LDA on r²SCAN+rVV10 geometries run on free-standing (010) slab of polar orthorhombic (Pca21) ZrO2 with 6 cation layers, P ∥ c, bare 2×1 slab cell, 2 La-for-Zr substitution(s) and 1 O vacancy per 54 Å², dopants mid-film (remark: not checked against measurements; the doped film is only metastable) finished: La dissolution energy from hexagonal-phase La2O3, with monoclinic ZrO2 as by-product = -0.155 eV per La, absolute difference in vacuum-level step between the doped and undoped films = 0.57 eV